Formula & Symmetry & Theory & Result \\
\hline
MgZnO$_{2}$ & P-3m1, no. 164 & PET-OMat-S+D3(BJ) (machine-learned potential) & mean lattice thermal conductivity at 300 K 6.757 W/(m K); lattice thermal conductivity across the c axis at 300 K 7.488 W/(m K); lattice thermal conductivity along the c axis at 300 K 5.293 W/(m K); mean lattice thermal conductivity at 300 K with a single isotope of each element 6.887 W/(m K) \\
Ca$_{4}$As$_{2}$ClI & R-3m, no. 166 & DFT-PBEsol & formation energy -1.59 eV per atom \\